Formula & Space group & Case & Method & Remark & Result & experiment \\
\hline
Ag2CdSiS3Te & Cm & +2.4% biaxial strain in the (001) plane, other dimensions held & HSE06 hybrid DFT & - & theoretical Eg (direct) 1.633 eV; orientationally averaged effective hole mass (harmonic average) 0.847 m_e; strain energy per atom 8.713 meV/atom; mean in-plane stress σ∥ (positive = tensile) 2.418 GPa & - \\
ZrNbO4 & R-3m & uniaxially strained by +1% along [0001] & r2SCAN meta-GGA & - & lattice parameter along the a axis 3.551 Å; lattice constant c 17.57 Å; volumetric mass density 6.445 g/cm3; avg. NN distance rNN 2.167 Å; d_min(O–first shell) 2.162 Å; longest O–X distance (X = first-shell neighbor) 2.522 Å & - \\
Ta2W7 & P-3m1 & - & r2SCAN meta-GGA & - & electronic DOS in a window of about ±0.2 eV centered on the Fermi energy 0.322 states/eV per atom & - \\
CsCaP & P4/nmm & - & r2SCAN meta-GGA & - & bulk elastic modulus 24 GPa & - \\
Zr8MnNi & C2/m & uniaxially strained by +1.5% along [010] & DFT (PBEsol) & - & theoretical band gap 0.00 eV & - \\
K2AgCoCl6 & P-3m1 & - & B3LYP & - & theoretical band gap 2.78 eV & - \\
LiLa2FeO6 & R-3 & - & r2SCAN meta-GGA & not the ground state & V/N 11.2 A^3/atom & - \\
CoPt2Cu2 & P-3m1 & +2.4% uniaxial strain along [0001] & r2SCAN meta-GGA & - & V/N 13.4 A^3/atom & - \\
LaPt2Pb2 & P4/nmm & - & DFT (PBEsol) & - & formation energy from the elements -0.52 eV atom⁻¹ & - \\
VO2 & I4_1/amd & - & DFT (PBEsol) & - & formation energy from the elements -2.33 eV atom⁻¹ & VO2 (P21/c): formation enthalpy -717.6 kJ/mol (298.15 K) \\
ordered Ge2.5Si2.5C & Cm & uniaxially strained by +0.8% along [010] & r2SCAN meta-GGA & - & longest Si–X distance (X = first-shell neighbor) 2.478 Å; avg. transverse strain εT -0.160 % & - \\
ZnGaAlSe3Te & P1 & - & SevenNet-l3i5 (machine-learned potential) & without LO-TO splitting & ω_max(Γ) 343 1/cm & - \\
ScMo2AlIn3 & Fmm2 & - & DFT (PBEsol) & - & V/N 18.8 A^3/atom & - \\
Cs3TaSeTe3 & R3m & - & DFT (PBEsol) & - & formation energy from the elements -0.86 eV atom⁻¹ & - \\
rhombohedral EuOF & - & - & DFT (PBEsol) & - & lattice parameter along the a axis 3.872 Å; lattice constant c 19.18 Å; volumetric mass density 7.481 g/cm3; avg. NN distance rNN 2.345 Å & a = 3.884, c = 19.34 Å (rhombohedral, hexagonal axes); EuOF (phase not stated): density 7.37 g/cm³ \\
Ba2LaRuO6 & P-1 & - & DFT (PBEsol) & - & formation energy from the elements -2.46 eV atom⁻¹ & - \\
fergusonite LuNbO4 & C2/c & - & r2SCAN meta-GGA & - & formation energy from the elements -3.48 eV atom⁻¹ & - \\
Rb5CuBiAs & R3m & - & TASK & - & theoretical band gap 2.00 eV & - \\
C18H10Cl2O2Se2 & P-1 & 4 GPa & MACE-MPA-0+D3(BJ) (machine-learned potential) & - & V/N 10.1 A^3/atom & - \\
YBiCu2Te4 & P2/m & - & N12 & - & formation energy from the elements -0.45 eV atom⁻¹ & - \\
Mg6GeO8 & Fm-3m & under biaxial strain of +1.6% in the (001) plane, other dimensions fixed & MACE-MPA-0 (machine-learned potential) & - & strain energy per atom 4.767 meV/atom; mean in-plane stress σ∥ (positive = tensile) 4.464 GPa & - \\
WTa2Mo2C5 & R3m & - & r2SCAN meta-GGA & - & V/N 10.7 A^3/atom & - \\
PtAgB2F8 & P-3m1 & - & DFT (PBEsol) & - & formation energy from the elements -1.88 eV atom⁻¹ & - \\
Ti3MoAl2 & Cmmm & on the lattice of Ti3MoGa2 & DFT (PBEsol) & - & electronic DOS in a window of about ±0.2 eV centered on the Fermi energy 0.482 states/eV per atom; Voigt–Reuss–Hill shear modulus 60.97 GPa; Hill Young's modulus EH 161.8 GPa; polycrystalline Poisson's ratio ν (Hill average) 0.327; longitudinal wave speed cL in a polycrystal 6.669 km/s; polycrystalline transverse sound velocity 3.382 km/s & - \\